DFT results

According to PBE, ScY2AlO6 (Cm) has a volume of 14.2 A^3/atom.

According to PBEsol, GeSiO4 (Cmmm) (+1% isotropic strain within the (100) plane) has a static dielectric constant of 13.1.

At the MACE-MPA-0+D3(BJ) (machine-learned potential) level, L12 Pd3Sn (+0.5% uniaxial deformation along [111]) shows a softest optical mode frequency at q = 0 (negative if unstable) of 115.5 1/cm.

According to r2SCAN, TiTaSiGe (Pmmm) (+1% isotropic strain within the (001) plane) has an electronic density of states near the Fermi level (within about 0.2 eV) of 0.434 states/eV per atom, an energy relative to the unstrained structure of 1.846 meV/atom and an average in-plane stress (tensile positive) of 1.944 GPa.

At the PBE level, a freestanding sheet of WSn3S7Se (remark: doubtful) shows a vacuum work function of 5.72 eV.

At the rev-vdW-DF2 level, WMoO6 (P21/m) (+1.5% isotropic strain within the (001) plane) shows a volume of 12.8 A^3/atom.

According to PBEsol, Sc4Al3N7 (R-3m) has a harmonic mean of the directional hole effective masses of 0.437 m_0.

According to MACE-MPA-0 (machine-learned potential), HfTiNb2N4 (P2/m) has an isotropic shear modulus μ (Hill approximation) of 117.6 GPa, an E_Hill of 310.9 GPa, a ν_VRH of 0.322, an aggregate compressional wave velocity VP of 7.065 km s⁻¹, a vt (polycrystal) of 3.618 km s⁻¹ and a Debye temperature ΘD from the average sound velocity of 545.6 K.

According to PBE, AlB5N6 (P3m1) (-2% uniaxial deformation along [1-100]) has an energy relative to the unstrained structure of 6.075 meV/atom and a uniaxial tensile stress (negative in compression) of -14.33 GPa.

At the PBE level, GePbCSn (P3m1) shows a volume of 23.1 A^3/atom.

At the PET-OMAD-S (machine-learned potential) level, Al5P4As (I-4m2) (remark: without LO-TO splitting) shows an ω_max(Γ) of 466 1/cm.

According to vdW-DF-C09, PdSe2 (palladium diselenide) (Pa-3) (input geometry: Pbca) has a heat of formation of -0.26 eV/atom.

At the PBEsol level, Si2GeO6 (C222) (under an applied pressure of 10 GPa) shows a volume of 13.5 A^3/atom.

At the PBEsol level, a sheet of SnZnTe2 (+3% biaxial strain in its plane) shows a softest optical mode frequency at q = 0 (negative if unstable) of 25.78 1/cm.

According to r2SCAN, Nb2InC MAX phase (P63/mmc) (-0.75% biaxial strain in the (11-20) plane) has a strain along the (11-20) plane normal of 0.487 %.

At the PBE+D3(BJ) level, Al4Se3S (P3m1) shows a conduction-band effective mass of 0.48 m_0.

According to PBE, Au3Ni3Sn2 (P-6m2) has a heat of formation of 0.07 eV/atom.

At the PBEsol level, Ge2Si3 (C2/m) shows a heat of formation of 0.01 eV/atom.

According to r2SCAN, NaNbO3 (sodium niobate) (R3m) (+0.8% isotropic strain within the (0001) plane) has a lattice constant a of 5.626 angstrom, a unit-cell parameter c of 6.867 angstrom, a density ρ of 4.337 g cm⁻³, an avg. NN distance rNN of 2.013 angstrom, a minimum first-shell distance around O of 1.886 angstrom and a distance from O to its farthest first-shell neighbor of 2.105 angstrom. Experiment gives unstrained NaNbO3 (perovskite type) a density of 4.556 g/cm³ (X-ray cell volume).

According to PBE+U, CaMg2Mn2O7 (Cmc21) has a volume of 10.4 A^3/atom.

According to PBEsol, Al4SbP3 (P-43m) (+2% uniaxial strain along [001]) has a density ρ of 2.961 g cm⁻³, an avg. NN distance rNN of 2.430 angstrom, a minimum first-shell distance around Sb of 2.578 angstrom, a distance from Sb to its farthest first-shell neighbor of 2.578 angstrom and an average lateral strain of -0.654 %.

At the r2SCAN level, matlockite-type SrFCl (P4/nmm) shows a harmonic mean of the directional hole effective masses of 1.565 m_0.

At the PBEsol level, Ga5AlP3As3 (Pmm2) shows a computed smallest valence-to-conduction band gap at the same k-point of 1.252 eV.

At the PBEsol level, Mg2InAl3O8 (Cm) shows an average nearest-neighbor distance at the 4-coordinate Mg site of 1.945 angstrom.

According to LDA, Ni2Ge (dinickel germanide) (P63/mmc) (under an applied pressure of 10 GPa) has an electronic density of states near the Fermi level (within about 0.2 eV) of 0.556 states/eV per atom.

According to PBE+D4, Al2AsSb (P-4m2) has an elastic stiffness coefficient c13 of 46.18 GPa, an elastic stiffness coefficient c33 of 93.98 GPa and an elastic stiffness coefficient c44 of 44.83 GPa.

At the PBE level, In2GaAs3 (P3m1) (at the lattice parameters of In2GaSb3) shows an avg. NN distance rNN of 2.770 angstrom and an average nearest-neighbor distance at the 4-coordinate As site of 2.817 angstrom.

At the PET-OMat-S (machine-learned potential) level, SrCoSO2 (P4/mmm) (remark: without LO-TO splitting) shows an ω_max(Γ) of 326 1/cm.

At the r²SCAN+rVV10 level, HfZr2O6 (I4/mmm) shows a computed smallest valence-to-conduction band gap at the same k-point of 4.190 eV.

According to revPBE, Pd2SnGe (Pmn21) (-3% uniaxial strain along [100]) has an electronic density of states near the Fermi level (within about 0.2 eV) of 0.250 states/eV per atom.

At the PET-OMat-S (machine-learned potential) level, SnSi5C6 (P3m1) shows an isotropic shear modulus μ (Hill approximation) of 151.4 GPa, an E_Hill of 355.9 GPa, an elastic stiffness coefficient c11 of 394.1 GPa, an elastic stiffness coefficient c12 of 85.51 GPa, an elastic stiffness coefficient c13 of 54.32 GPa and an elastic stiffness coefficient c33 of 471.0 GPa.

According to PBE, InSbTe3 (Cm) has a computed band-gap energy of 0.23 eV.